Formula  Symmetry  Case  Method  Remark  Result  experiment
HfB2(10-11) [P6/mmm]/HfO2(100) [P42/nmc] interface  -  -  r2SCAN+rVV10  -  shortest interfacial contact distance 1.53 angstrom; interface dipole Δ 1.60 eV  -
ScRh3(111) [Pm-3m]/Ru(0001) [P63/mmc] interface  -  -  r2SCAN+rVV10  -  work of separation 5.27 J m⁻²; shortest interfacial contact distance 2.62 angstrom; work function of ScRh3 minus that of Ru -0.78 eV  -
Ag on InGaAs2(110)  -  -  r2SCAN with HSE06 band edges  this method failed a lab check: a barrier's change between two contacts on one III–V crystal; this method failed a lab check: a barrier's change between two nitrides or other such compounds on Si or Ge  n-type SBH 0.16 eV; p-type SBH 0.36 eV  -
Cr(110) on Hf-ended SrHfO3(010) (orthorhombic perovskite structure)  -  -  r2SCAN+rVV10  this method failed a lab check: a work of adhesion's change between two substrates  work of separation 1.70 J m⁻²; effective work of adhesion min(W_sep, 2γ_metal) 1.70 J m⁻²; contact angle 117 degrees  -
Al in place of Ga or In at the interface of TiN(001) on In0.5Ga0.5As(001)  -  1.44×10¹⁴ per cm²  HSE06  an idealized interface; the same calculation in r2SCAN failed its lab check on Si and Ge  E(Ga site, bulk In0.5Ga0.5As) − E(main interface site) 0.09 eV; total energy with the impurity replacing In in the fourth atomic layer of In0.5Ga0.5As minus that with it at the main interface site 0.00 eV; total energy with the impurity replacing Ga in the fourth atomic layer of In0.5Ga0.5As minus that with it at the main interface site 0.10 eV  -
MnPt(110) [P4/mmm]/HfS2(0001) [P-3m1] interface  -  -  r2SCAN+rVV10  -  shortest interfacial contact distance 2.41 angstrom; interface dipole Δ -0.75 eV  -
ZnSiAs2(100) [I-42d]/Si3Ge(110) [P-4m2] [diamond structure (100)] heterojunction, fit 2  -  -  r2SCAN+rVV10  not checked against measurements  ΔEv (ZnSiAs2 relative to Si3Ge) 0.05 eV; ΔEc (ZnSiAs2 relative to Si3Ge) 0.92 eV  -
Sc in place of Pt at the interface of PtSi(001) on Si(001)  -  0.84×10¹⁴ per cm²  HSE06  another sort of site lies lower; an idealized interface; the same calculation in r2SCAN failed its lab check  energy of segregation to the interface from within PtSi -1.69 eV; change in electron barrier height upon doping -0.03 eV  -
AlAs/In0.0625Al0.625Ga0.3125As interface, pseudomorphic on GaAs(110)  -  -  HSE06 with spin–orbit coupling  -  ΔEc (In0.0625Al0.625Ga0.3125As relative to AlAs) 0.163 eV; ΔEv (AlAs relative to In0.0625Al0.625Ga0.3125As) -0.262 eV; theoretical band gap of AlAs 1.969 eV; theoretical band gap of In0.0625Al0.625Ga0.3125As 1.870 eV  -
a-Dy0.9Si0.1O1.55/SiGe interface  -  -  r2SCAN with hybrid band edges  a learned potential made the glass; this method failed its lab check; 4f levels left out  ΔEc (Dy0.9Si0.1O1.55 relative to SiGe) 1.924 eV; ΔEv (SiGe relative to Dy0.9Si0.1O1.55) 2.821 eV  -
Ta3Ni–a-ZrO2 interface  -  -  r2SCAN  a learned potential made the glass  metal work function after separation from the dielectric 4.071 eV; work of separation W_sep without relaxation 3.689 J m⁻²  -
GaSb(110) [F-43m]/CuAlTe2(110) [I-42d] heterojunction  -  -  r2SCAN+rVV10 with dielectric-dependent hybrid r2SCAN band edges  -  ΔEv (GaSb relative to CuAlTe2) 0.71 eV  -
CaSnO3(001) [Pnma]/AlAs(110) [F-43m] heterojunction  -  -  r2SCAN+rVV10 with HSE06 band edges  -  ΔEv (CaSnO3 relative to AlAs) -2.95 eV; ΔEc (CaSnO3 relative to AlAs) -0.72 eV  -
F-43m AlSb(111)B on F-43m InAs(111)A, fit 4  -  -  HSE06  not checked against measurements  ΔEv (AlSb relative to InAs) 0.29 eV; ΔEc (AlSb relative to InAs) 1.55 eV  the interface of AlSb with InAs: conduction band offset 1.35 eV (AlSb's edge is the higher, 300 K); the interface of InAs with AlSb: valence band offset 0.11 eV (AlSb's edge is the higher, 300 K)
In4Sn3O12(001) [P-1]/Th2N2Te(101) [I4/mmm] interface  -  -  r2SCAN+rVV10  -  work of separation 1.66 J m⁻²; shortest interfacial contact distance 2.08 angstrom; interface dipole Δ 2.23 eV  -
Ag(001) bonded to YF3(111) (β-YF3 type)  -  -  r2SCAN+rVV10  -  interfacial spacing d 2.08 angstrom  -
MgGeAs2(110) [I-42d]/AgAlSe2(110) [I-42d] heterojunction  -  -  r2SCAN+rVV10 with dielectric-dependent hybrid r2SCAN band edges  not checked against measurements  ΔEv (MgGeAs2 relative to AgAlSe2) 0.92 eV; ΔEc (MgGeAs2 relative to AgAlSe2) -0.18 eV  -
TiO2  I41/amd  -  r2SCAN  a coarse k-mesh leaves it low  high-frequency dielectric constant 6.0  TiO2 (rutile, P42/mnm): electronic permittivity 7.33 (low temperature)
Ga(010) on Ta-ended TaN(10−11) (tungsten carbide structure)  -  -  r2SCAN+rVV10  -  work of separation 3.25 J m⁻²; effective work of adhesion min(W_sep, 2γ_metal) 2.64 J m⁻²; contact angle 0 degrees; interfacial spacing d 2.26 angstrom  -
Fm-3m KBr(100) on Pnma SrGd2O4(001)  -  -  r2SCAN+rVV10  -  work of separation 0.43 J m⁻²; shortest interfacial contact distance 2.71 angstrom; interface dipole Δ -0.53 eV  -
crystalline Ta3ZrN4–a-Al2O3 interface  -  -  r2SCAN with HSE06 band edges  a learned potential made the glass; doubtful  p-type SBH 4.056 eV  -
a-DyLaO3/MoS2 monolayer interface  -  -  r2SCAN with hybrid band edges  a learned potential made the glass; this method failed its lab check; 4f levels left out  ΔEc (DyLaO3 relative to MoS2) 3.378 eV; ΔEv (MoS2 relative to DyLaO3) -0.187 eV  -
P6422 TaSi2(10-10) on Pmn21 Cu2HgSiS4(110)  -  -  r2SCAN+rVV10 with HSE06 band edges  this method failed a lab check: a barrier's change between two metals on one substrate  n-type SBH 0.67 eV; p-type SBH 0.97 eV  -
Ca2PI(10-14) [R-3m]/TiPtSn(100) [F-43m] interface  -  -  r2SCAN+rVV10  -  work of separation 1.58 J m⁻²; shortest interfacial contact distance 2.59 angstrom; interface dipole Δ -1.80 eV  -